{"compound": "Pr2SeS2", "space_group": "Pnma", "system": "start: r²SCAN, carriers: electrons", "method": "G0W0@r2SCAN", "remark": "without spin-orbit coupling", "electron effective mass m* from single-shot GW along the axis of smallest mass [m_e]": 0.37, "G0W0 electron effective mass along the heaviest direction [m_e]": 0.40, "assured DOS mass md* for electrons from G₀W₀ [m_e]": 0.38, "Nv*K* (electrons, G_0W_0)": 1, "assured n-type complexity factor calculated with G0W0": 1}
{"compound": "Pd2SiZn (331)", "space_group": "#225", "method": "r2SCAN", "surface energy σ [J m-2]": 1.07}
{"compound": "Cu2MnN2", "space_group": "R-3m", "system": "elements: metals", "method": "r2SCAN", "minimum site-exchange energy of two unlike atoms [eV]": 2.93}
{"compound": "Cl12CsH12N3Sn4", "space_group": "#197", "method": "r2SCAN+rVV10", "crystal density [g/cm³]": 2.73, "E_coh [eV/atom]": 3.26}
{"compound": "BaGeIrSc2", "space_group": "#129", "method": "r2SCAN", "crystal density [g/cm³]": 5.96, "formation energy ΔEcp relative to the most competing phases [meV atom⁻¹]": 32, "E_coh [eV/atom]": 5.08, "density of states at the Fermi level [per eV per atom]": 0.52}
{"compound": "SnGe4Si5", "space_group": "I-4", "system": "(100) surface", "method": "r2SCAN", "surface energy σ [J m-2]": 1.32}
{"compound": "Ni2Ga2Al", "space_group": "P-3m1", "system": "slab: large", "method": "RPBE", "remark": "+0.87 eV and +0.97 eV on other faces", "relative adsorption energy Ead(H) − Ead(CO) at the RPBE level [eV]": 0.44}
{"compound": "ReAu11Bi6Sb12Te6", "space_group": "P3", "system": "(10-11) surface", "method": "r2SCAN", "surface energy σ [J m-2]": 0.39}
{"compound": "C5MoZr4", "space_group": "#87", "system": "dilute limit of Cu doping", "method": "r2SCAN", "Cu solution enthalpy [eV]": 1.64, "dissolution energy of copper at saturation [eV]": 1.64, "volume change per Cu solute atom [Å3]": 8.1, "excess of the dissolution enthalpy at saturation over its element-referenced value [eV]": 0.00}
{"compound": "K3NaO6Sn4", "space_group": "#146", "method": "r2SCAN+rVV10", "ΔEf [eV/atom]": -1.60}
{"compound": "La2Au5Ge3", "space_group": "Ibam", "method": "r2SCAN", "bulk elastic modulus [GPa]": 107}
{"compound": "IrOsS2SbTe", "space_group": "#4", "system": "spin-restricted", "method": "r2SCAN+rVV10", "ΔEf [eV/atom]": -0.36}